formula	symmetry	method	remark	result
AsOBr	C2, No. 5	r2SCAN+rVV10	-	elastic constant (C46) -2.7 GPa
Mg3NbFe8	R3m	r²SCAN	-	elastic constant (C11) 206 GPa; elastic constant (C12) 74.5 GPa; elastic constant (C13) 60.4 GPa; elastic constant (C33) 206 GPa; elastic constant (C44) 66.9 GPa; elastic constant (C14) -8.5 GPa
Hf2Bi	C2/m, No. 12	r²SCAN	-	elastic constant (C11) 200 GPa; elastic constant (C12) 70.9 GPa; elastic constant (C13) 53.5 GPa; elastic constant (C22) 148 GPa; elastic constant (C23) 87.3 GPa; elastic constant (C33) 159 GPa
Ba8Ag5Au	I-4, No. 82	r²SCAN	-	elastic constant (C16) -0.1 GPa
HoOCl	P4/nmm, No. 129	r²SCAN	-	elastic constant (C11) 182 GPa; elastic constant (C12) 58.2 GPa; elastic constant (C13) 64.1 GPa; elastic constant (C33) 69.1 GPa; elastic constant (C44) 33.9 GPa; elastic constant (C66) 74.1 GPa
BaAl4Te7	Pc, No. 7	r2SCAN+rVV10	-	elastic constant (C11) 57.8 GPa; elastic constant (C12) 18.0 GPa; elastic constant (C13) 15.8 GPa; elastic constant (C22) 46.9 GPa; elastic constant (C23) 16.1 GPa; elastic constant (C33) 44.7 GPa
CaFe3F9	P21/m, No. 11	r2SCAN+U	-	elastic constant (C46) 2.3 GPa
C20H12Cl4N2O2	P-1, No. 2	r2SCAN+rVV10	-	elastic constant (C24) 1.8 GPa; elastic constant (C25) -0.5 GPa; elastic constant (C26) 0.2 GPa; elastic constant (C34) 4.7 GPa; elastic constant (C35) -17.8 GPa; elastic constant (C36) -3.1 GPa
Zr4CoPdP2	Pm, No. 6	r²SCAN	-	elastic constant (C11) 273 GPa; elastic constant (C12) 110 GPa; elastic constant (C13) 92.9 GPa; elastic constant (C22) 237 GPa; elastic constant (C23) 124 GPa; elastic constant (C33) 212 GPa
Ni2(O3)(SO4)	Pmn21, No. 31	r2SCAN+U	-	elastic constant (C11) 208 GPa; elastic constant (C12) 70.7 GPa; elastic constant (C13) 59.3 GPa; elastic constant (C22) 123 GPa; elastic constant (C23) 65.7 GPa; elastic constant (C33) 153 GPa
Sm2As4O9	P-1	r²SCAN	-	elastic constant (C24) -8.0 GPa; elastic constant (C25) 1.4 GPa; elastic constant (C26) -0.6 GPa; elastic constant (C34) -8.2 GPa; elastic constant (C35) 11.7 GPa; elastic constant (C36) -1.7 GPa
Mo5Rh4Pd	P4/mmm	r²SCAN	-	elastic constant (C11) 560 GPa; elastic constant (C12) 78.6 GPa; elastic constant (C13) 199 GPa; elastic constant (C33) 442 GPa; elastic constant (C44) 179 GPa; elastic constant (C66) 72.0 GPa
3R-AgCrO2	-	r2SCAN+U	-	elastic constant (C11) 263 GPa; elastic constant (C12) 80.9 GPa; elastic constant (C13) 99.9 GPa; elastic constant (C33) 412 GPa; elastic constant (C44) 15.5 GPa; elastic constant (C14) -1.0 GPa
Co3Ni	Pm-3m	r²SCAN	-	elastic constant (C11) 254 GPa; elastic constant (C12) 193 GPa; elastic constant (C44) 167 GPa
SrCoO3	C2/c, No. 15	r2SCAN+U	elastically unstable	elastic constant (C46) 6.3 GPa
ZrF4	P-1, No. 2	r²SCAN	-	elastic constant (C24) -10.8 GPa; elastic constant (C25) -7.7 GPa; elastic constant (C26) -12.2 GPa; elastic constant (C34) -1.5 GPa; elastic constant (C35) -17.0 GPa; elastic constant (C36) -29.7 GPa